Cu(001) slab (Fm-3m), 14.3 Å film by PBE+D3(BJ) => surface energy γ 2.35 J/m2; vs experiment: Cu (Fm-3m): mean surface energy 1.7 J/m² (approximate, solid-vapour)
LaYO<sub>3</sub>(11-20) slab (P3m1), 7.6 Å film by LDA (remark: doubtful: it includes the strain energy of another functional's geometry) => surface energy γ 1.27 J/m2